Relaxed structures from a DFT study of the reaction BH2* + H* → BH* + H2(g) (elimination from an adsorbed fragment; the group's H leaves with the other site's H, and its B atom bonds to that site) at two bonded surface atoms (Ge-BH2 and Ge-H) on otherwise H-covered Ge(110)

They can include metastable forms and reference structures, such as a clean host or a free molecule. Learned potentials proposed many of the starting structures, and made any amorphous part.

A slab (BGe60H25), relaxed in r2SCAN+rVV10 with the first 24 atoms held:
86
Lattice="12.0007 0 0 0 11.3144 0 0 0 25" pbc="T T F"
H 0 0.889 6
H 4 0.889 6
H 8.001 0.889 6
H 2 3.354 6
H 6 3.354 6
H 10.001 3.354 6
H 0 6.546 6
H 4 6.546 6
H 8.001 6.546 6
H 2 9.011 6
H 6 9.011 6
H 10.001 9.011 6
Ge 0 0 7.257
Ge 4 0 7.257
Ge 8.001 0 7.257
Ge 2 4.243 7.257
Ge 6 4.243 7.257
Ge 10.001 4.243 7.257
Ge 0 5.657 7.257
Ge 4 5.657 7.257
Ge 8.001 5.657 7.257
Ge 2 9.9 7.257
Ge 6 9.9 7.257
Ge 10.001 9.9 7.257
Ge 0.001 1.416 9.236
Ge 4 1.417 9.234
Ge 8 1.416 9.236
Ge 2.001 2.828 9.235
Ge 6 2.828 9.235
Ge 10.001 2.828 9.237
Ge 0 7.073 9.235
Ge 4.001 7.073 9.242
Ge 8.002 7.073 9.235
Ge 2 8.483 9.235
Ge 6.001 8.484 9.235
Ge 10.001 8.485 9.235
Ge 0 0.001 11.229
Ge 4 0.002 11.225
Ge 8.001 0.001 11.228
Ge 1.998 4.242 11.226
Ge 6.004 4.242 11.226
Ge 10.002 4.244 11.228
Ge 0.001 5.661 11.227
Ge 4.001 5.654 11.238
Ge 8.001 5.66 11.227
Ge 2.002 9.9 11.225
Ge 5.999 9.9 11.225
Ge 10.001 9.9 11.226
Ge 0 1.417 13.22
Ge 4 1.422 13.212
Ge 8.002 1.417 13.219
Ge 1.999 2.831 13.217
Ge 6.002 2.829 13.215
Ge 10.001 2.831 13.221
Ge -0.001 7.073 13.222
Ge 4.002 7.076 13.236
Ge 8.003 7.073 13.222
Ge 1.999 8.487 13.221
Ge 6.004 8.488 13.221
Ge 10.002 8.488 13.219
Ge 2.011 4.269 15.18
Ge 5.992 4.267 15.176
Ge 10.001 4.263 15.192
Ge 0.004 5.643 15.192
Ge 7.998 5.642 15.191
Ge 2.002 9.927 15.184
Ge 5.999 9.927 15.184
Ge 10 9.916 15.193
Ge 4 11.311 15.183
Ge 8.004 11.304 15.193
Ge 11.997 11.304 15.193
Ge 4.002 5.676 15.261
H 3.999 0.891 16.438
H 8.002 0.886 16.446
H 11.999 0.883 16.448
H 1.995 3.363 16.427
H 6.008 3.362 16.424
H 10.002 3.365 16.445
H 0.004 6.542 16.443
H 8.001 6.543 16.442
H 2.015 9.03 16.439
H 5.984 9.031 16.438
H 9.998 9.019 16.446
B 4.02 6.772 16.977
H 2.998 7.07 17.511
H 5.061 7.057 17.482

A slab (BGe60H25), relaxed in r2SCAN+rVV10 with the first 24 atoms held:
86
Lattice="12.0007 0 0 0 11.3144 0 0 0 25" pbc="T T F"
H 0 0.889 6
H 4 0.889 6
H 8.001 0.889 6
H 2 3.354 6
H 6 3.354 6
H 10.001 3.354 6
H 0 6.546 6
H 4 6.546 6
H 8.001 6.546 6
H 2 9.011 6
H 6 9.011 6
H 10.001 9.011 6
Ge 0 0 7.257
Ge 4 0 7.257
Ge 8.001 0 7.257
Ge 2 4.243 7.257
Ge 6 4.243 7.257
Ge 10.001 4.243 7.257
Ge 0 5.657 7.257
Ge 4 5.657 7.257
Ge 8.001 5.657 7.257
Ge 2 9.9 7.257
Ge 6 9.9 7.257
Ge 10.001 9.9 7.257
Ge 0.001 1.415 9.236
Ge 3.999 1.417 9.235
Ge 8.005 1.42 9.231
Ge 2.002 2.829 9.245
Ge 6 2.826 9.234
Ge 10.004 2.83 9.234
Ge 0 7.075 9.234
Ge 3.998 7.07 9.245
Ge 7.997 7.07 9.234
Ge 2.001 8.483 9.234
Ge 5.999 8.485 9.237
Ge 9.995 8.48 9.232
Ge 3.999 0.004 11.224
Ge 8.005 0.014 11.225
Ge 1.996 4.247 11.245
Ge 6 4.239 11.225
Ge 10.002 4.244 11.226
Ge 4.003 5.651 11.242
Ge 7.998 5.655 11.225
Ge 12 5.66 11.223
Ge 2.001 9.898 11.223
Ge 6.008 9.918 11.215
Ge 9.994 9.888 11.224
Ge 11.991 11.296 11.214
Ge 3.985 1.413 13.221
Ge 7.993 1.44 13.213
Ge 11.988 1.378 13.207
Ge 1.974 2.804 13.22
Ge 5.975 2.842 13.226
Ge 10.006 2.826 13.214
Ge 0.023 7.062 13.22
Ge 4.024 7.094 13.214
Ge 7.995 7.073 13.212
Ge 2.015 8.487 13.216
Ge 6.013 8.519 13.207
Ge 10.005 8.462 13.211
Ge 8.017 0.009 15.173
Ge 6.01 4.288 15.188
Ge 9.985 4.259 15.178
Ge 8.013 5.642 15.179
Ge 11.981 5.626 15.185
Ge 2.005 9.904 15.194
Ge 9.983 9.891 15.174
Ge 6.017 9.953 15.183
Ge 3.996 11.304 15.194
Ge 11.986 11.257 15.183
Ge 1.672 3.849 15.39
Ge 4.313 6.043 15.386
H 0.92 2.806 16.228
H 5.046 7.111 16.213
H 3.985 0.895 16.442
H 8.038 0.893 16.434
H 5.999 3.399 16.447
H 9.996 3.373 16.437
B 2.924 5.02 16.384
H 8.014 6.536 16.433
H 11.987 6.513 16.444
H 2.016 8.995 16.439
H 9.961 9.005 16.434
H 11.953 0.806 16.455
H 6.054 9.09 16.454
H 2.831 5.11 17.571

A slab (BGe60H23), relaxed in r2SCAN+rVV10 with the first 24 atoms held:
84
Lattice="12.0007 0 0 0 11.3144 0 0 0 25" pbc="T T F"
H 0 0.889 6
H 4 0.889 6
H 8.001 0.889 6
H 2 3.354 6
H 6 3.354 6
H 10.001 3.354 6
H 0 6.546 6
H 4 6.546 6
H 8.001 6.546 6
H 2 9.011 6
H 6 9.011 6
H 10.001 9.011 6
Ge 0 0 7.257
Ge 4 0 7.257
Ge 8.001 0 7.257
Ge 2 4.243 7.257
Ge 6 4.243 7.257
Ge 10.001 4.243 7.257
Ge 0 5.657 7.257
Ge 4 5.657 7.257
Ge 8.001 5.657 7.257
Ge 2 9.9 7.257
Ge 6 9.9 7.257
Ge 10.001 9.9 7.257
Ge -0.001 1.415 9.237
Ge 3.998 1.416 9.236
Ge 8.004 1.412 9.238
Ge 2 2.828 9.247
Ge 6.003 2.822 9.233
Ge 10.002 2.828 9.237
Ge 3.998 7.081 9.223
Ge 8.002 7.073 9.237
Ge 11.999 7.069 9.238
Ge 1.994 8.485 9.236
Ge 6.001 8.487 9.236
Ge 10.003 8.486 9.239
Ge 3.987 0.005 11.229
Ge 11.999 0.015 11.238
Ge 2.004 4.247 11.246
Ge 6.004 4.236 11.224
Ge 10.004 4.235 11.234
Ge 4.003 5.649 11.195
Ge 0.001 5.654 11.23
Ge 8.004 5.652 11.225
Ge 1.988 9.903 11.224
Ge 5.993 9.906 11.226
Ge 10.007 9.892 11.239
Ge 8.005 11.306 11.228
Ge 0.046 1.442 13.227
Ge 3.99 1.412 13.229
Ge 8.017 1.402 13.221
Ge 6.004 2.795 13.199
Ge 10.016 2.82 13.229
Ge 0.004 7.047 13.234
Ge 3.979 7.092 13.162
Ge 7.991 7.065 13.217
Ge 1.979 8.494 13.219
Ge 5.999 8.485 13.214
Ge 10.004 8.468 13.232
Ge 2.039 2.897 13.3
Ge 5.954 4.229 15.165
Ge 9.97 4.263 15.193
Ge 7.954 5.633 15.184
Ge 11.99 5.646 15.236
Ge 4.054 5.729 15.155
Ge 1.998 9.911 15.198
Ge 5.999 9.904 15.193
Ge 10.009 9.912 15.193
Ge 0.004 11.306 15.188
Ge 4.001 11.289 15.196
Ge 8.002 11.286 15.192
Ge 1.705 3.828 15.599
H 4.001 0.872 16.448
H 7.996 0.869 16.444
H 5.903 3.375 16.445
H 9.97 3.368 16.448
B 2.578 5.456 16.414
H 7.936 6.525 16.44
H 11.827 6.598 16.437
H 1.999 9.001 16.441
H 5.999 8.997 16.439
H 0 0.865 16.457
H 10.015 9.028 16.454
H 2.203 5.914 17.441
